Calculated properties

1. a-SiO<sub>2</sub> with an OH site density of 4.1 sites/nm², reaction O-H* + Ru(tmm)(CO)3 → O-Ru(CO)3(tmm·H)* (Ru(tmm)(CO)3 = tricarbonyl(trimethylenemethane)ruthenium) at a full inhibitor layer of butyl(dimethylamino)dimethylsilane (bound by SiMe2(nBu)(NMe2) + H* → SiC6H15* + C2H7N; 2.1 per nm²), less one molecule per cell,, 10 Pa gas pressure, 1.45 nm² cell: transition-state theory on HSE06-D3(BJ)//r2SCAN+rVV10 (remark: not checked against measurements; from a constrained structure, not a true saddle; one patch of a glass that a learned potential made; the slab has a lower form; with estimated vibrations) Arrhenius E<sub>a</sub> of the reaction from the adsorbed state at 250 °C 1.33 eV, log10 of the rate constant from the adsorbed state in s⁻¹ at 250 °C -0.8, common logarithm of the rate coefficient for the reverse process (per second) at 250 °C 1.3, log10 of the forward rate per site in s⁻¹ at 250 °C, ignoring the reverse reaction -8.3
2. non-crystalline Si<sub>3</sub>N<sub>4</sub> with 4.3 surface NH<sub>2</sub> and 4.3 surface NH per square nanometer, reaction N-H* + MoCl5 → N-MoCl4* + HCl at a full inhibitor layer of acetylacetone (enol) (bound by Hacac + NH2* → C5H7O2* + NH3; 3.4 per nm²), less one molecule per cell,, 10 Pa gas pressure, 1.16 nm² cell: transition-state theory on optB88-vdW//r2SCAN+rVV10 (remark: not checked against measurements; from a constrained structure, not a true saddle; its edge-sharing tetrahedra may be unusually reactive; one patch of a glass that a learned potential made; the slab has a lower form; the true top may be higher; with estimated vibrations) Arrhenius E<sub>a</sub> of the reaction from the adsorbed state at 400 °C 1.74 eV, log10 of the rate constant from the adsorbed state in s⁻¹ at 400 °C 0.2, decadic logarithm of the reaction probability per incident molecule at 400 °C -7.3